Ag2ScInBr6 [R3] was studied in r2SCAN, where its computed minimum direct band gap equals 2.433 eV.

ScYO3 [P2_1/m, monoclinic] was studied in r²SCAN+D3(BJ), where its computed minimum direct band gap equals 3.679 eV.

KAlS3 [Cmc21] (on the lattice of KTlS3) was studied in HSE06, where its computed minimum direct band gap equals 1.667 eV.

Within GAM, PbSnSSe [P2/m, monoclinic] (ε = -1.5% along [100], all other strain components zero) is found to have a computed minimum direct band gap of 0.284 eV.

Lu2BiPO6 [R3m] was studied in r²SCAN+rVV10, where its computed minimum direct band gap equals 3.250 eV.

Within r²SCAN+rVV10, Al3BN4 [R3m] is found to have a computed minimum direct band gap of 4.378 eV.

Within optPBE-vdW, Ca3SSe2 [P-3m1, trigonal] (at a pressure of 1 GPa) is found to have a computed minimum direct band gap of 2.956 eV.

TlBiS2 [R3m, rhombohedral] was studied in evGW0@r²SCAN, where its computed minimum direct band gap equals 1.296 eV. In the lab, TlBiS2 (R-3m) shows a band gap of 0.4 eV.

Within HSE06, 4H-ZnS [P6_3mc, hexagonal] is found to have a computed minimum direct band gap of 3.508 eV. When ZnS (P63mc) is measured, the band gap is 3.85 eV (4H).

Within PBEsol, InGaAl2Sb2As2 [Cm, monoclinic] (+3.6% axial strain in the [010] direction) is found to have a computed minimum direct band gap of 0.324 eV.

AgHg2GaS4 [I-42m, tetragonal] (+1% biaxial strain parallel to (001)) was studied in HSE06, where its computed minimum direct band gap equals 1.169 eV, its strain energy Es equals 0.800 meV per atom and its mean in-plane normal stress in the tension-positive convention equals 0.534 GPa.

Within HSE06, BeSe [P4_2/mnm, tetragonal] is found to have a computed minimum direct band gap of 4.327 eV. Experimentally, BeSe (zincblende, F-43m) has a smallest direct gap of 5.5 eV (direct gap at zone centre).

Within evGW@r²SCAN, B3PAsSb [P3m1, trigonal] (at a pressure of 8 GPa) is found to have a computed minimum direct band gap of 2.633 eV.

orthorhombic InVO4 was studied in r²SCAN0, where its computed minimum direct band gap equals 5.754 eV.

ordered Sc0.25Al0.75N [P3m1, trigonal] (-2% biaxial strain parallel to (0001)) was studied in DD-r²SCANH, where its computed minimum direct band gap equals 4.692 eV.

Within PBEsol+U, YCuS2 [R-3m, rhombohedral] is found to have a computed minimum direct band gap of 2.767 eV.

Within HSE06, Na2PbHgCl6 [R3, rhombohedral] (-1.5% axial strain in the [1-100] direction) is found to have a computed minimum direct band gap of 3.760 eV.

Within GW (G0W0@PBE), Sr4SnTe5 [I4/mmm, tetragonal] (+0.75% axial strain in the [001] direction) is found to have a computed minimum direct band gap of 1.219 eV.

Within HSE06, Ca4Zr3PbO12 [Im-3m, cubic] is found to have a computed minimum direct band gap of 4.537 eV and a hole eff. mass (directional harmonic avg.) of 1.257 m₀.

LuScTe2BrCl [Pmm2] was studied in HISS, where its computed minimum direct band gap equals 2.020 eV.

Within HSE06, Sr6S5Se [C2/m, monoclinic] is found to have a computed minimum direct band gap of 3.805 eV.

AgTlSe [Pnma] (-2.4% biaxial strain in the (010) plane) was studied in DD-r²SCANH, where its computed minimum direct band gap equals 1.229 eV.

Within HSE06, AsNO [P3_2, trigonal] is found to have a computed minimum direct band gap of 4.129 eV.

Within PBEsol, ordered GaP0.75As0.25 [P-43m, cubic] is found to have a computed minimum direct band gap of 1.163 eV.

BeCd3Te4 [P3m1, trigonal] was studied in SCAN0, where its computed minimum direct band gap equals 2.585 eV.

GaAl2As3 [I-4m2] (at 1 GPa) was studied in HSE06, where its computed minimum direct band gap equals 2.170 eV.

Within DD-PBE0, ordered Mg0.5Cd0.5O [R-3m, rhombohedral] (+2% biaxial strain parallel to (0001)) is found to have a computed minimum direct band gap of 3.612 eV.

In4AlP4Sb [Imm2, orthorhombic] (-0.75% axial strain in the [010] direction) was studied in HSE06, where its computed minimum direct band gap equals 0.961 eV, its strain energy Es equals 0.438 meV per atom and its uniaxial stress σ (positive in tension) equals -0.714 GPa.

Within HSE12, In2GaSb3 [P3m1, trigonal] is found to have a computed minimum direct band gap of 0.386 eV.

Zn6SnO8 [Fm-3m, cubic] was studied in rSCAN, where its computed minimum direct band gap equals 1.723 eV.

Within HSE06, K2PdSe2 [Cmc2_1, orthorhombic] is found to have a computed minimum direct band gap of 2.340 eV.

Within optB88-vdW, BeZnO2 [I-42d, tetragonal] (+1% biaxial strain parallel to (100)) is found to have a computed minimum direct band gap of 2.876 eV.